First-principles data

Crystal	System	Theory	Remark	Result
Na_Ta in a-Ru50Ta50	sample mean, one value per site	RPBE on r2SCAN geometries	not checked against measurements; a learned potential made the glass; only 1 site gave a value; sites were chosen for an easy hop of the host's atom	hopping barrier to a neighbouring vacant Ta site 0.20 eV
In_Ta in a-Ta4N5	sample mean, one value per site	RPBE on r2SCAN geometries	not checked against measurements; a learned potential made the glass; only 1 site gave a value; sites were chosen for an easy hop of the host's atom	hopping barrier to a neighbouring vacant Ta site 0.74 eV; vacancy-assisted diffusion activation energy measured from the Ta self-diffusion value (difference of migration barriers, less the binding to the vacancy) -0.18 eV
Pt on Ta's site in amorphous Ta2N	mean over sites	RPBE on r2SCAN geometries	not checked against measurements; a learned potential made the glass; sites were chosen for an easy hop of the host's atom	hopping barrier to a neighbouring vacant Ta site 0.51 eV
Ag_Ta in a-TaC	sample mean, one value per site	DFT (r2SCAN)	not checked against measurements; a learned potential made the glass; other atoms move most in some hops; some hops don't start from their lowest state; only 2 sites gave a value; sites were chosen for an easy hop of the host's atom	hopping barrier to a neighbouring vacant Ta site 0.45 eV
Zn_Ta in a-Ta2N	sample mean, one value per site	PBEsol on r2SCAN geometries	not checked against measurements; a learned potential made the glass; some hops end in hardly any well; only 1 site gave a value; sites were chosen for an easy hop of the host's atom	hopping barrier to a neighbouring vacant Ta site 0.37 eV; vacancy-assisted diffusion activation energy measured from the Ta self-diffusion value (difference of migration barriers, less the binding to the vacancy) -0.57 eV
Mo_Ta in a-Ru37Ta37N26	sample mean, one value per site	DFT (r2SCAN)	not checked against measurements; a learned potential made the glass; only 2 sites gave a value; sites were chosen for an easy hop of the host's atom	hopping barrier to a neighbouring vacant Ta site 1.55 eV
Re_Ta in a-TaN	sample mean, one value per site	PBEsol on r2SCAN geometries	not checked against measurements; a learned potential made the glass; other atoms move most in some hops; the electronic state varies in some hops; sites were chosen for an easy hop of the host's atom	hopping barrier to a neighbouring vacant Ta site 1.32 eV